Calculated properties

1. RuO2 (space group P42/mnm), argon trapped by the oxygen vacancy, argon with 3 Ru and 9 O in its coordination shell: RPBE on rescaled r2SCAN geometries (remark: not checked against measurements; run without spin, though r2SCAN would give the crystal moments; the small cell strains the interstitial, raising its energy) vacancy trapping energy of interstitial argon neglecting zero-point energy (positive when trapping is favorable) 4.65 eV, Ar–vacancy binding energy (relative to interstitial Ar, positive for attraction, with r2SCAN ZPE correction) 4.65 eV
2. TiAlN2 (space group I41/amd), argon trapped by the titanium vacancy, Ar, neighbour shell 6 N/7 Ti/5 Al, one Al sitting on an Ti site instead of its own: r²SCAN (remark: not checked against measurements; the small cell strains the interstitial, raising its energy; the lone vacancy reconstructs, with one Al atom moved from its own site to a site of Ti) vacancy trapping energy of interstitial argon neglecting zero-point energy (positive when trapping is favorable) 5.44 eV, interstitial Ar–vacancy binding energy including zero-point energy (positive = attractive) 5.44 eV